First-principles data

[PW91] tetragonal stannic selenide (SnSe2) (space group I-42d), (1 1 0)-oriented surface, thickness t = 8.2 Å: ionization potential = 5.9 eV
[GGA-PBE] rhombohedral In2 N1 Sb1 (space group R3m), (11-20)-oriented surface, thickness t = 3.9 Å: ionization potential = 4.9 eV